C$_{7}$H$_{8}$N$_{4}$S (space group P2$_{1}$, #4) by rev-vdW-DF2 => conduction-band effective mass 6.06 m_e
RbCoCrF6 (space group P312) by PBEsol => ρ$_{calc}$ 3.553 g/cm^3, avg. NN distance r$_{NN}$ 2.025 Å, a-axis lattice constant 5.262 Å, c 6.048 Å, average distance from the Co site to its 6 nearest neighbors 2.032 Å
manganese telluride (MnTe) (space group P4/nmm, #129), on the lattice of CoTe by r2SCAN-L => DOS near E$_{F}$ (about ±0.2 eV) 1.268 states/eV per atom, avg. Fermi velocity v$_{F}$ 2.245 10⁵ m/s, electron spin polarization in an energy window around E$_{F}$ -51.65 %, maximum local spin moment 2.426 μ_B [measured: unstrained MnTe (NiAs type, P63/mmc): ordered moment = 5 μB (for Mn)]
K$_{2}$Na$_{2}$PoSe (space group P4/nmm, #129) by PBEsol (remark: doubtful) => directionally averaged hole effective mass (harmonic mean) 0.562 m_e
calcium copper arsenide (CaCu$_{2}$As$_{2}$) (space group P4/nmm, #129) by PBEsol => E$_{form}$ -0.53 eV/atom
PtS (space group P42/mmc), +0.75% biaxial strain in the (001) plane by PBEsol => conduction-band effective mass 1.09 m_e
In$_{3}$GaSe$_{3}$S (space group Cm, #8), -1% biaxial strain in the (100) plane by rev-vdW-DF2 => directionally averaged hole effective mass (harmonic mean) 0.179 m_e, E(ε) − E(0) 1.545 meV atom⁻¹, mean in-plane stress (negative in compression) -0.854 GPa
C7H4NiO2S7 (space group C2/c), at 1 GPa by rVV10 => computed minimum direct band gap 0.529 eV
Pb4S3Te (space group C2/m), +1.5% uniaxial strain along [100] by r2SCAN => directionally averaged hole effective mass (harmonic mean) 0.160 m_e
pyrochlore Y$_{2}$V$_{2}$O$_{7}$, at 6 GPa by HSE06 => maximum local spin moment 0.994 μ_B
Mo-Ga compound MoGa$_{2}$ (space group P6$_{2}$22, #180), -0.75% biaxial strain in the (0001) plane by PBEsol => DOS near E$_{F}$ (about ±0.4 eV) 0.457 states/eV per atom, E(ε) − E(0) 2.150 meV atom⁻¹, mean in-plane stress (negative in compression) -2.532 GPa
cubic PbTiO3 (space group Pm-3m) by TPSS => strong-absorption edge at α = 10 × 10⁴ cm⁻¹ 2.697 eV, reflectance at 589 nm 28.40 %, refractive index at a wavelength of 589 nm 3.282, optical extinction coefficient at a wavelength of 589 nm 0.021, refractive index at a wavelength of 193 nm 2.476, optical extinction coefficient at a wavelength of 193 nm 1.907 [measured: PbTiO3 (P4mm): refractive index = 2.6977 (at 589 nm)]